amorphous C:H (7 at.% H, ρ = 2.508 g/cm³) was studied in r2SCAN+rVV10 (remark: a learned potential made the glass; this method failed its lab check; its conductivities tend to be low), where its 100 K thermal conductivity by the Allen-Feldman (AF) method equals 0.441 W/mK, its 150 K thermal conductivity by the Allen-Feldman (AF) method equals 0.822 W/mK, its 200 K thermal conductivity by the Allen-Feldman (AF) method equals 1.20 W/mK, its 250 K thermal conductivity by the Allen-Feldman (AF) method equals 1.55 W/mK, its 400 K thermal conductivity by the Allen-Feldman (AF) method equals 2.28 W/mK and its 500 K thermal conductivity by the Allen-Feldman (AF) method equals 2.57 W/mK.